Calculated properties

| compound | case | method | remark | s-projected atomic spin population (PAW sphere) [electrons] | p spin population ρp inside the atom's PAW sphere [electrons] | atomic d spin population ρd within the PAW radius [electrons] |
|---|---|---|---|---|---|---|
| amorphous In-Ga-O with In:Ga = 1:2 | Ga atom (neighbours O at 1.86, 1.87, 1.88, 1.94 and 2.35 Å; nearest metal Ga at 3.10 Å; 2.8 Å from the defect) at interstitial H (charge 0; as H on metal; nearest metals Ga at 2.0 Å, Ga at 2.7 Å, Ga at 2.8 Å, Ga at 3.0 Å and Ga at 3.1 Å) | HSE06 on r2SCAN geometries | a learned potential made the glass; this form is never the stable one in HSE06 | -0.001 | -0.001 | -0.001 |